{"formula": "orthorhombic GeS", "sg": "#62", "xc": "r2SCAN+rVV10", "0 K compliance matrix element S11 [1/TPa]": 22.1, "0 K compliance matrix element S22 [1/TPa]": 15.6, "0 K compliance matrix element S33 [1/TPa]": 36.6, "0 K compliance matrix element S12 [1/TPa]": -2.95, "0 K compliance matrix element S13 [1/TPa]": -1.13, "0 K compliance matrix element S23 [1/TPa]": -13.7}
{"formula": "kesterite ZnCu2GeS4", "xc": "r2SCAN meta-GGA", "sum of the 0 K compliance matrix elements S11 and S12 [1/TPa]": 10.2, "0 K compliance matrix element S13 [1/TPa]": -5.98, "0 K compliance matrix element S33 [1/TPa]": 15.9}
{"formula": "hexagonal GaP", "xc": "r2SCAN meta-GGA", "sum of the 0 K compliance matrix elements S11 and S12 [1/TPa]": 4.76, "0 K compliance matrix element S13 [1/TPa]": -0.80, "0 K compliance matrix element S33 [1/TPa]": 5.35}
{"formula": "Nb5Pd4P4", "sg": "I4/m", "xc": "r2SCAN meta-GGA", "sum of the 0 K compliance matrix elements S11 and S12 [1/TPa]": 4.10, "0 K compliance matrix element S13 [1/TPa]": -2.11, "0 K compliance matrix element S33 [1/TPa]": 5.35}